First-principles data

fct CoPt, iridium at the platinum position (Ir$_\text{Pt}$), 25% Ir / WC / density of states N(E) averaged over approximately E$_F$ ± 0.4 eV 1.301 states/eV per atom / spin polarisation in the vicinity of the Fermi level -30.12 % / cell spin magnetic moment 8.625 μB / largest single-site spin moment (m$_{max}$) 1.751 μB
fluorite-type PtSn2 [Fm-3m], Ca substituting for Pt, 1 in 8 / hybrid DFT (HSE06) / density of states N(E) averaged over approximately E$_F$ ± 0.4 eV 0.323 states/eV per atom
orthorhombic C1 Ge3 Si3 Sn1 [Amm2], bismuth at the silicon position (Bi$_\text{Si}$) (4-fold site), 1 in 12 / DFT-PBEsol / density of states N(E) averaged over approximately E$_F$ ± 0.4 eV 0.284 states/eV per atom
hexagonal B4 Fe1 [P6$_3$/mmc] / hybrid DFT (HSE06) / density of states N(E) averaged over approximately E$_F$ ± 0.4 eV 0.109 states/eV per atom / spin polarisation in the vicinity of the Fermi level 0.01 %
orthorhombic Ba1 Ge2 La1 [Cmcm] / DFT-PBEsol / density of states N(E) averaged over approximately E$_F$ ± 0.4 eV 0.677 states/eV per atom
tetragonal Ca2 Hf1 P3 Pt7 [I$\bar{4}$m2] / r2SCAN+SOC / density of states N(E) averaged over approximately E$_F$ ± 0.4 eV 0.324 states/eV per atom
monoclinic Fe7 Mn5 Ni2 Pd2 [Pm], neutral vacant nickel site (Va$_\text{Ni}$) (next to 8 Fe and 4 Mn), 32-atom cell / DFT (r2SCAN) / density of states N(E) averaged over approximately E$_F$ ± 0.4 eV 0.766 states/eV per atom / spin polarisation in the vicinity of the Fermi level -48.73 % / cell spin magnetic moment 77.56 μB / largest single-site spin moment (m$_{max}$) 3.510 μB
tetragonal La3 Sc1 Zn4 [P4/mmm], neutral zinc on the lanthanum site (Zn$_\text{La}$) (12-fold site), 32-atom cell / r2SCAN+D3(BJ)-ATM / density of states N(E) averaged over approximately E$_F$ ± 0.4 eV 0.855 states/eV per atom
tetragonal Au1 Mn1 Zn6 [P4/mmm], palladium at the gold position (Pd$_\text{Au}$), 1 in 4 / DFT (r2SCAN) / density of states N(E) averaged over approximately E$_F$ ± 0.4 eV 0.279 states/eV per atom / spin polarisation in the vicinity of the Fermi level -23.18 % / cell spin magnetic moment 14.28 μB / largest single-site spin moment (m$_{max}$) 3.699 μB
Rb2VCl5Br [I4mm], In substituting for V, 1 in 4 / DFT (r2SCAN) (remark: doubtful: the run may have ended in a false, metastable or unconverged electronic or spin state) / density of states N(E) averaged over approximately E$_F$ ± 0.4 eV 0.241 states/eV per atom / spin polarisation in the vicinity of the Fermi level 77.04 % / largest single-site spin moment (m$_{max}$) 0.815 μB
monoclinic Au1 Ca4 Pt1 [C2/c] / DFT-PBEsol / density of states N(E) averaged over approximately E$_F$ ± 0.4 eV 0.593 states/eV per atom
Pt5Zn3 [Cmmm], Hg substituting for Zn (next to 8 Pt and 4 Zn), 8.33% Hg / DFT (r2SCAN) / density of states N(E) averaged over approximately E$_F$ ± 0.4 eV 0.496 states/eV per atom
tetragonal Al5 Cu1 Rh4 [P4/mmm], ruthenium at the rhodium position (Ru$_\text{Rh}$) (site 2 of 2), 1 in 16 / hybrid DFT (HSE06) / density of states N(E) averaged over approximately E$_F$ ± 0.4 eV 0.158 states/eV per atom
hexagonal Nb2 S1 Se3 [P$\bar{6}$m2], tantalum at the niobium position (Ta$_\text{Nb}$) (site 1 of 3), 1 in 12 / r2SCAN+D3(BJ) / density of states N(E) averaged over approximately E$_F$ ± 0.4 eV 0.704 states/eV per atom
Ag6Cu [I4/mmm] / DFT (r2SCAN) / density of states N(E) averaged over approximately E$_F$ ± 0.4 eV 0.263 states/eV per atom
NiSiP2 [P3m1], Sn substituting for Si, 11.1% Sn / vdW-DF-cx (remark: doubtful: this method may have relaxed the cell to another structure than the given one) / density of states N(E) averaged over approximately E$_F$ ± 0.4 eV 0.360 states/eV per atom